crystal; space group; system; method; remark; result
SrPtGe(001) surface; P2_13; 6.6 Å slab; r²SCAN+D3(BJ)+SOC; -; work function 3.35 eV
Rh2Pd3(10-11) surface; R-3m; 9.4 Å slab; hybrid DFT (HSE06); doubtful: it includes the strain energy of another functional's geometry; surface energy 1.81 J/m2
HgZnSeTe; P1; neutral Se vacancy (next to 2 Hg and 2 Zn), 32-atom cell; SOGGA11-X; -; "calculated widest gap near the Fermi level 3.219 eV; calculated gap between filled and empty levels 3.219 eV"
BaBi3; Pm-3m; (311) surface, 7.6 Å film; DFT-PBEsol; -; work function 3.54 eV